The (001) surface of Pt2Mo-type VNi2 (Immm) (7.5 Å film) was studied in PET-OMat-S (machine-learned potential), where its surface energy γ equals 2.52 J m⁻².